* gaseous SnCl4(py)⁻, doublet, anion of: tetrachloro(pyridine)tin: ωB97X-D3(BJ) maximum bond angle θ(Cl-Sn-N) 178 °